| compound | symmetry | theory | remark | result |
|---|---|---|---|---|
| MgAuPd2 | P4/mmm, no. 123 | MS1 | - | density of states within about 0.2 eV of the Fermi level 0.654 states/eV per atom; mean Fermi velocity 4.393 10⁵ m/s |
| CSi5 | I-4m2, no. 119 | r2SCAN | metallic, and in good metals electrons carry most of the heat; the lattice part leaves out scattering by electrons, so may be too high | lowest optical phonon at the zone centre (negative if imaginary) 141.2 cm⁻¹; mean lattice thermal conductivity at 300 K 46.54 W/(m K); lattice thermal conductivity across the c axis at 300 K 51.01 W/(m K); mean lattice thermal conductivity at 300 K with a single isotope of each element 48.09 W/(m K) |